DFT results

We ran DFT-HSE06 on CdAl4P4Se (space group R3m) and found that its formation energy from the elements is -0.71 eV atom⁻¹.

We ran DFT-r2SCAN on a GaMg₂AgS₄(110) slab (space group Pmn2₁) and found that its ionization energy is 6.08 eV.

When a Ga₂Ru(111) slab (space group Fddd) is calculated with DFT-r2SCAN, the surface formation energy is 1.71 J/m².

We ran DFT-r2SCAN on the (10-11) surface of Ti3Co4Zn (space group R-3m) and found that its surface formation energy is 2.60 J/m².